First-principles data

| compound | space group | case | functional | remark | result |
|---|---|---|---|---|---|
| tetragonal SrTiO3 | I4/mcm | Hg on Ti's site, charge -2 | r2SCAN meta-GGA | such values missed their lab check, which had only other elements | initial-state Ti 2p BE shift vs. pristine bulk (one atom, 4.0 Å from defect center) -0.34 eV |
| rutile TiO$_2$ | P4$_2$/mnm, tetragonal | palladium substitutional on titanium, charge 0 | r2SCAN meta-GGA | such values missed their lab check, which had only other elements | Ti 2p ΔBE (initial state, defective minus perfect crystal, 2-atom average at 3.0 Å from the defect center) -0.05 eV; Ti 2p ΔBE (initial state, defective minus perfect crystal, 2-atom average at 3.6 Å from the defect center) -0.06 eV |